Crystal, System, Method, Average length of the stretching bonds [Å]
otherwise hydrogen-terminated Si(110) surface, "band of the Si-H stretch of SiH bonded to Ge and two Si (one mode per cell) at the reacting site before the step GeH3* → GeH* + H2(g) (at two bonded surface atoms (Ge-GeH3 and Ge-H)), simulation cell of 1.3 nm²", PBEsol, 1.508